DFT-r2SCAN run on InGa5Sb6 in R3, As substituting for Sb (site 4 of 4), 1 in 24 finished: lattice parameter a = 7.544 Å, c = 21.56 Å, mean distance between the dopant and its 4 nearest neighbours = 2.537 Å, relative variation of the volume per atom = -0.919 %
DFT-PBEsol run on VFe2Pt2 in C2/m, No. 12 (remark: doubtful) finished: lattice parameter a = 8.328 Å, lattice constant b = 3.729 Å, c = 5.935 Å, ρ = 13.96 g cm⁻³, mean nearest-neighbour (NN) spacing = 2.611 Å, β (conventional cell) = 134.5 °
DFT-r2SCAN run on Ti4NiGaN2 in P-6m2 finished: lattice parameter a = 2.967 Å, c = 12.95 Å
DFT-r2SCAN run on CsMnVCl6 in P312 finished: lattice parameter a = 6.398 Å, c = 7.865 Å
DFT-PBEsol run on Hf3Fe8Sn in Cm, Mn substituting for Fe (site 2 of 4), 1 in 24 finished: lattice parameter a = 8.422 Å, lattice constant b = 4.863 Å, c = 8.427 Å, mean distance between the dopant and its 6 nearest neighbours = 2.426 Å, relative variation of the volume per atom = 0.040 %
DFT-r2SCAN run on RbZnP in P63/mmc, No. 194, Ge on the P site, 1 in 18 finished: lattice parameter a = 4.085 Å, c = 10.92 Å, mean distance between the dopant and its 3 nearest neighbours = 2.409 Å, relative variation of the volume per atom = 0.723 %
DFT-PBEsol run on LaBi2Sb2 in Cmcm, No. 63 finished: lattice parameter a = 4.480 Å, lattice constant b = 27.44 Å, c = 4.737 Å, ρ = 9.128 g cm⁻³, mean nearest-neighbour (NN) spacing = 3.258 Å, min. internuclear distance = 3.226 Å
DFT-r2SCAN run on ScFe4P2 in P42/mnm, No. 136 finished: lattice parameter a = 7.207 Å, c = 3.523 Å [expt.: a = 6.962, c = 3.622 Å (Fe4ZrSi2 type)]
DFT-r2SCAN run on AgAlTe2 in I-42d, No. 122, Ti on the Ag site, 1 in 8 finished: lattice parameter a = 6.393 Å, c = 12.11 Å, mean distance between the dopant and its 4 nearest neighbours = 2.784 Å, relative variation of the volume per atom = 0.620 %
DFT-r2SCAN run on Ag23AuSn8 in P4/mmm (remark: doubtful: the k-mesh, or the interpolation on it, may be too coarse) finished: lattice parameter a = 8.408 Å, c = 8.543 Å
DFT-r2SCAN run on wurtzite GaAs in P63mc, No. 186, Ca on the Ga site, 1 in 18 finished: lattice parameter a = 4.024 Å, c = 6.654 Å, mean distance between the dopant and its 4 nearest neighbours = 2.757 Å, relative variation of the volume per atom = 2.599 %
DFT-r2SCAN run on cubic PdSe2, Cd on the Pd site, 1 in 8 finished: lattice parameter a = 6.296 Å, mean distance between the dopant and its 6 nearest neighbours = 2.806 Å, relative variation of the volume per atom = 2.881 %
DFT-r2SCAN run on RhAlCl6, Ni substituting for Rh in a sheet, 1 in 4 finished: lattice parameter a = 5.967 Å, thickness d from the bottommost to the topmost atom = 2.678 Å, mean distance between the dopant and its 6 nearest neighbours = 2.350 Å, relative change in area per atom = -0.337 %
DFT-r2SCAN run on Sc4MoAl3 in I4/mmm, No. 139, Ti on the Sc site, 25% Ti finished: lattice parameter a = 4.670 Å, c = 13.36 Å, mean distance between the dopant and its 14 nearest neighbours = 3.025 Å, relative variation of the volume per atom = -4.578 %
DFT-r2SCAN run on ilmenite-type MgTiO3, Cu on the Ti site, 12.5% Cu finished: lattice parameter a = 5.045 Å, c = 13.86 Å, mean distance between the dopant and its 6 nearest neighbours = 1.960 Å, relative variation of the volume per atom = -0.484 %
DFT-r2SCAN run on NbMoS2Se2, free-standing 2D crystal finished: lattice parameter a = 3.349 Å, lattice constant b = 5.804 Å, thickness d from the bottommost to the topmost atom = 3.212 Å
DFT-r2SCAN run on Ta5Si3N in P63/mcm, No. 193, vanadium on the Ta site (17-fold site), 5% V finished: lattice parameter a = 7.420 Å, c = 5.371 Å, mean distance between the dopant and its 2 nearest neighbours = 2.136 Å, relative variation of the volume per atom = -0.559 %
DFT-PBEsol run on Hf3Fe8Ga in Cm, No. 8 finished: lattice parameter a = 8.338 Å, lattice constant b = 4.814 Å, c = 8.325 Å
DFT-r2SCAN run on Y3Ag2Ga in P4/mmm finished: lattice parameter a = 3.599 Å, c = 10.87 Å, ρ = 6.512 g cm⁻³, mean nearest-neighbour (NN) spacing = 3.116 Å, average distance between Ga and its 8 nearest neighbours = 3.096 Å
DFT-r2SCAN run on RbLi2SbBr6 in R-3, No. 148, Sn on the Sb site, 1 in 4 finished: lattice parameter a = 6.932 Å, c = 24.88 Å, mean distance between the dopant and its 6 nearest neighbours = 2.786 Å, relative variation of the volume per atom = -0.291 %
DFT-r2SCAN run on HfRhSi in Pnma finished: lattice parameter a = 6.490 Å, lattice constant b = 3.898 Å, c = 7.409 Å, ρ = 10.97 g cm⁻³, mean nearest-neighbour (NN) spacing = 2.542 Å, min. internuclear distance = 2.426 Å
DFT-r2SCAN run on A15 Nb3Ge in Pm-3n, No. 223, Re on the Nb site, 1 in 24 finished: lattice parameter a = 5.132 Å, mean distance between the dopant and its 14 nearest neighbours = 2.957 Å, relative variation of the volume per atom = -0.869 %
DFT-HSE06 run on YInO3 in Pnma, No. 62 finished: lattice parameter a = 5.780 Å, lattice constant b = 8.145 Å, c = 5.471 Å
r2SCAN+D3(BJ) run on Sb4STe5 in Pm, No. 6, Bi on the Te site (site 5 of 5), 10% Bi finished: lattice parameter a = 7.316 Å, lattice constant b = 4.224 Å, mean distance between the dopant and its 6 nearest neighbours = 3.161 Å
DFT-r2SCAN run on Hf3Cu6Ga5 in C2/m, No. 12 finished: lattice parameter a = 12.34 Å, lattice constant b = 8.756 Å, c = 4.044 Å
DFT-r2SCAN run on In2PAs in P4/mmm, Sb substituting for As, 1 in 8 finished: lattice parameter a = 3.972 Å, c = 5.629 Å, mean distance between the dopant and its 6 nearest neighbours = 2.911 Å, relative variation of the volume per atom = 1.732 %
DFT-r2SCAN run on Sc4In3N7 in Immm, No. 71, Si on the In site (site 2 of 2), 1 in 6 finished: lattice parameter a = 3.197 Å, lattice constant b = 4.539 Å, c = 22.27 Å, mean distance between the dopant and its 6 nearest neighbours = 2.031 Å, relative variation of the volume per atom = -3.145 %
DFT-r2SCAN run on TaSn2 in P3212, No. 153 finished: lattice parameter a = 5.369 Å, c = 7.408 Å
DFT-r2SCAN run on In6GaP4As3 in Cm, No. 8, S on the As site (next to 4 In), 1 in 9 finished: lattice parameter a = 7.280 Å, lattice constant b = 4.201 Å, c = 24.11 Å, mean distance between the dopant and its 4 nearest neighbours = 2.639 Å, relative variation of the volume per atom = 0.382 %
DFT-r2SCAN run on Ag2HgSnS3Se in Cm, No. 8, P on the S site (site 1 of 2), 1 in 12 finished: lattice parameter a = 8.322 Å, lattice constant b = 8.090 Å, c = 7.326 Å, mean distance between the dopant and its 4 nearest neighbours = 2.442 Å, relative variation of the volume per atom = -0.154 %
DFT-r2SCAN run on Hf5TaC4N2 in P-3m1, No. 164, Zr on the Hf site (site 3 of 3), 1 in 15 finished: lattice parameter a = 3.243 Å, c = 15.81 Å, mean distance between the dopant and its 6 nearest neighbours = 2.310 Å, relative variation of the volume per atom = 0.230 %
DFT-PBEsol run on IrCo7 in Fm-3m, Ni substituting for Co (next to 12 Co), 1 in 28 finished: lattice parameter a = 7.053 Å, mean distance between the dopant and its 12 nearest neighbours = 2.496 Å, relative variation of the volume per atom = -0.021 %